Calculated properties

PBEsol run on one Hf adatom at the A step of Pt(111), the step with a square microfacet (remark: the same calculation in r2SCAN+rVV10 missed its lab check on metal adatoms; one such structure, met by chance) finished: adsorption energy referenced to the free atom, for the incorporated or reconstructed state = -10.328 eV